{"formula": "Cu", "sg": "No. 225", "case": "Cd_Cu at the (111) CTB", "xc": "DFT (r2SCAN)", "cadmium Bader net charge at the nearest site to the fault plane [e]": 0.19, "nearest-neighbor distance of Cd on the site nearest the fault plane [Å]": 2.599, "Q_Bader(Cd), far from the fault [e]": 0.19, "dNN(Cd) far from the fault [Å]": 2.598, "V_rel (far from the fault) [Å³]": 8.5}